Computed values

Compound & Space group & Functional & Calculated minimum direct band gap [eV] \\
\hline
Fr4TlIBr4 & R3m, No. 160 & HSE06 & 4.66 \\